{"formula": "monoclinic Cd4MgZnSe5Te", "sg": "Cm", "case": "(001) biaxial strain, ε = -3%", "xc": "HSE", "lowest Γ-point phonon frequency excluding acoustic modes (imaginary reported as negative) [cm⁻¹]": 33.15}
{"formula": "SrCo2Ge2", "sg": "I4/mmm", "xc": "HSEsol", "V/N [Å^3/atom]": 17}